Calculated properties

TiCoGe in P31m was studied in GGA-PBEsol, where its density equals 7.487 g/cm³, its mean distance to the nearest neighbour equals 2.438 Å, its lattice constant a equals 6.088 Å, its lattice constant c equals 3.719 Å and its mean distance from Co to its 4 nearest neighbours equals 2.365 Å.
Within SCAN, an ultrathin sheet of Sn2Ge2SeS7 (remark: doubtful) is found to have an electron affinity of 5.63 eV.
Within LDA, a neutral missing N atom (v_N) (next to 6 Sc) in Sc4AlN5 in C2/m (30-atom cell, from the pure elements) (remark: doubtful: it includes the strain energy of another functional's geometry) is found to have a formation energy of 4.31 eV.
The (100) surface of Sc5InN6 in C2/m (9.6 Å film) was studied in TPSS (remark: doubtful: it includes the strain energy of another functional's geometry), where its surface energy equals 2.75 J/m2.
Within PBE0@PBE, the (001) surface of aluminum tantalate (AlTaO4) in C2/m (18.6 Å film) is found to have a calculated band gap of 6.39 eV.
Within GGA-PBEsol, the (010) surface of Al2GeSiO7 in Cm (3.9 Å film) is found to have an electron affinity of 4.55 eV.
The (100) surface of cobalt monoboride (CoB) in Pnma (7.7 Å film) was studied in GGA-PBE, where its mean distance to the nearest neighbour equals 1.925 Å, its distance between the film's outermost nuclei equals 6.658 Å and its shortest distance between two atoms equals 1.802 Å.
An ultrathin sheet of aluminum chloride (AlCl3) in C2/m (4 layers) was studied in r²SCAN+D4, where its electron affinity equals 2.21 eV.
Within GGA-PBEsol, Al replacing Zn (Al_Zn) in Mg2ZnS3 in P-3m1 (1 in 4) (remark: doubtful) is found to have a net spin moment of the cell of 0.327 μB and a largest spin moment on one atom of 0.044 μB.
Within GGA-PBE, Ge3Si7 in Cm is found to have a lattice constant a of 13.03 Å, a lattice constant b of 3.927 Å and a lattice constant c of 9.622 Å.
Within LDA, CsBiRe2O8 in P-3m1 is found to have a volume of 19.8 Å³/atom.
Within GGA-PBEsol, TlInTe5 in I-4 is found to have a volume of 33.2 Å³/atom.
ScZrCu2Si4 in P4mm was studied in GGA-PBE, where its volume equals 15.6 Å³/atom.
The (110) surface of fcc cobalt (7.5 Å film) was studied in GGA-PBEsol, where its net magnetic moment equals 1.70 μB/atom.
Within MACE-MPA-0 (machine-learned potential), S replacing N (S_N) (site 3 of 4) in α-germanium nitride (1 in 16) is found to have a substitution energy of 1.56 eV.
The (001) surface of Ru2Ni2Cu in C2/m (16.1 Å film) was studied in PET-OMat-S (machine-learned potential), where its surface energy equals 3.04 J/m2.
Within rev-vdW-DF2, the (010) surface of GeSi3 in Imm2 (19.2 Å film, hydrogen-capped) is found to have an electron affinity of 3.79 eV.
Within GGA-PBEsol, the (11-20) surface of magnesium phosphide (Mg3P2) in P-3m1 (10.3 Å film) is found to have an electron affinity of 3.59 eV.
A neutral H vacancy (site 2 of 4) in AlH3 in Pnnm (48-atom cell) was studied in PBE+D3(BJ), where its net spin moment of the cell equals 1 μB and its largest spin moment on one atom equals 0.083 μB.
The (010) surface of NiAg2Cu2Al5 in Cm (4.1 Å film) was studied in GGA-PBEsol, where its density of states within about 0.2 eV of the Fermi level equals 0.626 states/eV per atom.
Within GGA-PBE, the (001) surface of NaLuO2 in I41/amd (5.0 Å film) is found to have an ionization energy of 4.58 eV.
An ultrathin sheet of Bi4Se3Te3 in P2/m (2 layers) was studied in LDA, where its electron affinity equals 5.06 eV.
Within SevenNet-0 (machine-learned potential), the (100) surface of Fe3Ni2 in C2/m (11.3 Å film) (remark: doubtful) is found to have a surface energy of 1.32 J/m2.
The (001) surface of Li2MnCoAs2 in P-4m2 (18.7 Å film) was studied in r²SCAN, where its net magnetic moment equals 0.83 μB/atom.
Se replacing Sb (Se_Sb) (site 2 of 2) in Ga3AlAs2Sb2 in P3m1 (1 in 8) was studied in LDA, where its lattice constant a equals 4.112 Å, its lattice constant c equals 13.55 Å, its mean distance from the doped site to its 4 nearest neighbours equals 2.555 Å and its change in volume per atom equals -0.791 %.
Neutral Te on the Sb site (Te_Sb) (site 1 of 3) in a sheet of BiSb3Te6 (20-atom cell) was studied in LDA (remark: doubtful), where its net spin moment of the cell equals 0.324 μB and its largest spin moment on one atom equals 0.062 μB.
The (111) surface of CaF2-type cobalt disilicide (9.2 Å film) was studied in GGA-PBEsol, where its surface energy equals 1.77 J/m2.
Pt substituting for Fe in LiFeP in P4/nmm (1 in 8) was studied in LDA (remark: doubtful: it includes the strain energy of another functional's geometry), where its substitution energy equals 0.15 eV.
A neutral Br vacancy (site 1 of 3) in Na2ZnBr4 in Pnma (28-atom cell) was studied in GGA-PBEsol, where its net spin moment of the cell equals 1.001 μB and its largest spin moment on one atom equals 0.264 μB.
Within PBE+D3, Si6CN7 in Pm (far pair) is found to have a net spin moment of the cell of 2 μB and a largest spin moment on one atom of 0.848 μB.
The (110) surface of CuNi in P4/mmm (7.0 Å film) was studied in GGA-PBEsol, where its work function equals 4.88 eV.
Within rev-vdW-DF2, tungsten disulfide (WS2) in Pmn21 is found to have a density of states within about 0.4 eV of the Fermi level of 0.297 states/eV per atom.